Crystal, Space group, Case, measured, Method, Result
Sr₂MnBi₂, P-6m2, -, -, r2SCAN meta-GGA, ρ 6.18 g/cm^3; E_compound − E_competing phases 162 meV atom⁻¹; cohesive energy of the solid 2.95 eV per atom; N(EF) 0.28 per eV per atom
NaSbN₂, I-42d, -, -, r2SCAN meta-GGA, ρ 4.66 g/cm^3; cohesive energy of the solid 3.24 eV per atom
Mn₇ThO₁₂, Im-3, -, -, r2SCAN meta-GGA, ρ 6.38 g/cm^3; E_compound − E_competing phases 44 meV atom⁻¹; cohesive energy of the solid 5.48 eV per atom; N(EF) 0.18 per eV per atom
BaFeCu₂As₂, Cmcm, -, -, DFT (PBE), ρ 6.66 g/cm^3; E_compound − E_competing phases 17 meV atom⁻¹; cohesive energy of the solid 3.74 eV per atom; N(EF) 0.43 per eV per atom
PrZn3P3, P63/mmc, -, -, DFT (PBE), ρ 4.97 g/cm^3; E_compound − E_competing phases -18 meV atom⁻¹; N(EF) 0.03 per eV per atom
RbEr(SO4)2, R32, -, -, r2SCAN meta-GGA, ρ 4.00 g/cm^3; E_compound − E_competing phases 31 meV atom⁻¹
Cs2CoO3, C2/m, -, -, r2SCAN meta-GGA, ρ 4.72 g/cm^3; E_compound − E_competing phases 33 meV atom⁻¹; cohesive energy of the solid 3.87 eV per atom
YPdGe, Imm2, -, -, r2SCAN meta-GGA, ρ 7.63 g/cm^3; E_compound − E_competing phases -51 meV atom⁻¹; cohesive energy of the solid 5.08 eV per atom; N(EF) 0.36 per eV per atom
sodium antimonate, Fddd, -, "NaSbO3 (brizziite, R-3): density = 4.82 g/cm³ (specific gravity)", r2SCAN meta-GGA, ρ 4.90 g/cm^3; E_compound − E_competing phases 58 meV atom⁻¹; cohesive energy of the solid 4.16 eV per atom
potassium digermanate, P-43m, -, -, r2SCAN meta-GGA, ρ 2.95 g/cm^3; E_compound − E_competing phases 101 meV atom⁻¹; cohesive energy of the solid 4.46 eV per atom
Ba₂ZrSnO₆, Fm-3m, -, -, DFT (PBE), ρ 6.51 g/cm^3; E_compound − E_competing phases -27 meV atom⁻¹; cohesive energy of the solid 5.94 eV per atom
KAuBr₃, I4/mmm, -, -, r²SCAN+rVV10, ρ 4.96 g/cm^3; E_compound − E_competing phases 35 meV atom⁻¹; cohesive energy of the solid 2.74 eV per atom
SrMg2Mo3O12, R-3c, -, -, r²SCAN+U, ρ 3.39 g/cm^3
KLi₃PbO₄, P-1, -, -, DFT (PBE), ρ 4.76 g/cm^3; E_compound − E_competing phases -6 meV atom⁻¹; cohesive energy of the solid 3.88 eV per atom
Tl₂AuBr₃, R-3, -, -, r²SCAN+rVV10, ρ 8.06 g/cm^3; E_compound − E_competing phases 81 meV atom⁻¹; cohesive energy of the solid 2.77 eV per atom
Co₃RhO₄(OH)₄, Pmc2₁, no spin, -, r²SCAN+U+rVV10, ρ 5.20 g/cm^3
NiV₅Se₈, P2₁/m, -, -, DFT (PBEsol), ρ 6.11 g/cm^3; N(EF) 0.61 per eV per atom
BaSr₂As₂, Pnma, -, -, r2SCAN meta-GGA, ρ 4.47 g/cm^3; E_compound − E_competing phases 50 meV atom⁻¹; cohesive energy of the solid 3.58 eV per atom
BaCu2Se2, I4/mmm, -, -, optB86b-vdW, ρ 6.61 g/cm^3; E_compound − E_competing phases 34 meV atom⁻¹
Cu₂CoO₄, Fd-3m, -, -, r2SCAN meta-GGA, ρ 6.00 g/cm^3; E_compound − E_competing phases 77 meV atom⁻¹; cohesive energy of the solid 4.26 eV per atom; N(EF) 0.38 per eV per atom
YPtSi, Pnma, -, -, DFT (PBEsol), ρ 9.50 g/cm^3; N(EF) 0.44 per eV per atom
Li₂IrO₄, P2/c, -, -, r2SCAN meta-GGA, ρ 6.18 g/cm^3; E_compound − E_competing phases 47 meV atom⁻¹; cohesive energy of the solid 4.45 eV per atom
KBaPaO4, P4/mmm, -, -, r2SCAN meta-GGA, ρ 5.98 g/cm^3; E_compound − E_competing phases 29 meV atom⁻¹; cohesive energy of the solid 6.16 eV per atom
LiLaAg₂Sb₂, P-3m1, -, -, DFT (PBE), ρ 7.04 g/cm^3; E_compound − E_competing phases -6 meV atom⁻¹; cohesive energy of the solid 3.35 eV per atom; N(EF) 0.03 per eV per atom